cubic CsRbScTlCl6 (F-43m) was studied in PET-OMat-S+D3(BJ) (machine-learned potential) (remark: doubtful: the cell and its end members may not have kept one structure), where its Cs2ScTlCl6–Rb2ScTlCl6 mixing energy (Fm-3m endmembers as reference) equals 0.222 meV/atom.